compound	space group	system	functional	result
Ba₃SrNb₂O₉ (barium strontium niobium oxide)	P3̄m1	substitutional Re on the Nb site (ReNb), 25% Re substitution	MGGAC	total spin magnetic moment of the cell 2.046 Bohr magnetons; max. atomic spin moment ms 1.468 Bohr magnetons
Ca-In-Bi compound CaIn₃Bi₂	C2/c	(0 0 1) face, film thickness 13.2 Å	DFT (r2SCAN)	γ_surf 0.4 J/m^2
In2S3	P21/m	(100) surface, 12.4 Å film	WC	ionization potential (IP) 6.8 eV
Mn2Ga5	P4/mbm	(100) surface, 4.3 Å film	DFT-PBEsol	magnetic moment 0.5 μB per atom
MoCoP (molybdenum cobalt phosphide)	Pnma	neutral vacancy on the Co sublattice (VCo), supercell size: 24 atoms	PBEsol+DMFT	max. long-lived d moment (PM state) 0.208 Bohr magnetons; largest instantaneous d-shell moment m_inst 1.766 Bohr magnetons
Li2ThBr6	P-31m	sheet, 2 layers	MVS	E_vac − E_CBM 3.4 eV
W-Mo compound W₇Mo₅	Cmmm	neutral W on the Mo site (WMo) (site 2 of 3), Mo-rich environment, 24 atoms per supercell	DFT (r2SCAN)	defect formation enthalpy ΔHf 0.0 eV
Mn-Au-Cu compound MnAu₃Cu₄	Pmma	substitutional Zn on the Mn site (ZnMn), substitution level 1/4	PET-OMat-S (machine-learned potential)	ΔE_sub -0.4 eV
Nb₂Mo₃Si₁₀ (niobium molybdenum silicide)	Fmmm	neutral Si on the Mo site (SiMo) (site 1 of 2), supercell size: 45 atoms	hybrid DFT (HSE06)	DOS near EF (about ±0.4 eV) 0.167 states/eV per atom
Cr-Fe-Pd-Pt compound CrFePd₅Pt	Amm2	-	MS-PBEl	magnetic moment 1.0 μB per atom
N₂H₃I₃	P2₁/m	neutral vacancy on the I sublattice (VI) (site 2 of 3), supercell size: 32 atoms	r2SCAN+rVV10	total spin magnetic moment of the cell 1 Bohr magnetons; max. atomic spin moment ms 0.623 Bohr magnetons
La-Cu compound La₃Cu	Pnma	(1 0 0) face, film thickness 3.5 Å	DFT-PBEsol	DOS near EF (about ±0.2 eV) 2.203 states/eV per atom